Computed values

α-LiAlO₂, (112̄0) face, film thickness 12.7 Å
functional: TPSS
remark: doubtful: it includes the strain energy of another functional's geometry
E_surf: 2.12 J m-2

face-centered cubic Cu, (111) face, film thickness 12.6 Å
functional: PBE
E_surf: 1.27 J m-2
experiment: Cu (Fm-3m): mean surface energy = 1.65 J/m² (solid-vapor)

Pb₄SnSe₅ (I4/mmm, no. 139), (100) face, film thickness 4.3 Å
functional: LDA
E_surf: 0.35 J m-2

cubic GaAs, (110) face, film thickness 10.0 Å
functional: MACE-MPA-0 (machine-learned potential)
E_surf: 0.58 J m-2
experiment: surface energy = 0.87 J/m² ((110) face, fracture energy, fracture experiments)

InAlCTe (R3m), (11-20) surface, 5.8 Å film
functional: LDA
remark: doubtful: it includes the strain energy of another functional's geometry
E_surf: 1.01 J m-2

rutile SnO2 (P42/mnm), (001) surface, 9.7 Å film
functional: r2SCAN+D3(BJ)
E_surf: 2.30 J m-2

TiNb2Al9 (C2/m), (100) surface, 6.8 Å film
functional: PET-OMat-S (machine-learned potential)
E_surf: 1.60 J m-2

body-centered cubic Mo, (001) face, film thickness 9.5 Å
functional: MACE-MPA-0 (machine-learned potential)
E_surf: 3.22 J m-2
experiment: Mo (Im-3m): mean surface energy = 1.96 J/m² (solid at melting point)